{"formula": "Au2Cu5Si", "sg": "#139", "xc": "r²SCAN", "absorptive part of the interband relative permittivity at 3 eV": 9.2, "absorptive part of the interband relative permittivity at 5 eV": 5.8}
{"formula": "Ru2CoScC", "sg": "#123", "xc": "r²SCAN", "occupation n_3d per Sc atom": 1.8, "barycentre of the filled part of the Sc 3d band referenced to the Fermi energy [eV]": -2.39, "occupation n_3d per Co atom": 7.6, "barycentre of the filled part of the Co 3d band referenced to the Fermi energy [eV]": -2.47, "occupation n_4d per Ru atom": 7.2, "barycentre of the filled part of the Ru 4d band referenced to the Fermi energy [eV]": -2.57}
{"formula": "XeF3", "sg": "#14", "xc": "r²SCAN+rVV10", "B_0 [GPa]": 17}
{"formula": "LaAlP2O8", "sg": "#147", "xc": "r²SCAN", "pressure coefficient of the band gap dE_g/dP [meV/GPa]": 55.6, "calculated dE_g/d ln V [eV]": -3.96, "calculated change in the smallest direct energy gap per unit volumetric strain [eV]": -4.35, "bulk modulus B [GPa]": 71.1}
{"formula": "Al2Ir2NiFeHf2", "sg": "#115", "xc": "r²SCAN", "average volume per atom [Å^3/atom]": 14.8}
{"formula": "AuAgCs2H6", "sg": "#139", "xc": "r²SCAN", "electric field gradient (EFG) V_zz at cesium nuclei [×10²¹ V/m²]": 0.87, "electric field gradient asymmetry η at the cesium nucleus": 0.00, "Cs quadrupolar coupling magnitude [MHz]": 0.072, "highest Cs NQR frequency [MHz]": 0.015, "electric field gradient (EFG) V_zz at silver nuclei [×10²¹ V/m²]": -38.2, "electric field gradient asymmetry η at the silver nucleus": 0.00}
{"formula": "Ni2MnZr2", "sg": "#71", "xc": "r²SCAN", "smallest nickel–nickel separation d_min [Å]": 2.41, "shortest Mn–Ni distance [Å]": 2.45, "shortest Zr–Ni distance [Å]": 2.67}
{"formula": "Al2Ir2CoFeHf2", "sg": "#115", "xc": "r²SCAN", "unscreened plasma frequency [eV]": 2.46, "RMS Fermi velocity [×10⁵ m/s]": 5.05, "ρλ [×10⁻¹⁶ Ω m²]": 42.2, "ħω_p,min [eV]": 2.46, "maximum plasma energy ħω_p [eV]": 2.47, "electrical resistivity times electron mean free path (ρ·λ) for transport along the best axis [×10⁻¹⁶ Ω m²]": 42.1}